Simulation summary

Ba2OS (Cmc21); HSE06; computed minimum direct band gap 3.32 eV; computed electronic band gap Eg with SOC included 3.25 eV
Fr3Be2F8 (R-3m); r²SCAN; magnetic moment per atom 0.1 μB/atom
YThPt6 (P4/mmm); r²SCAN; mean Bader charge on yttrium atoms 1.82 e; mean Bader charge on thorium atoms 1.97 e; mean Bader charge on platinum atoms -0.63 e
B4GdRu4 (I41/acd); r²SCAN; 11 component of the elastic stiffness tensor in Voigt notation 430 GPa; 12 component of the elastic stiffness tensor in Voigt notation 154 GPa; 13 component of the elastic stiffness tensor in Voigt notation 178 GPa; 33 component of the elastic stiffness tensor in Voigt notation 417 GPa; 44 component of the elastic stiffness tensor in Voigt notation 117 GPa; 66 component of the elastic stiffness tensor in Voigt notation 93.1 GPa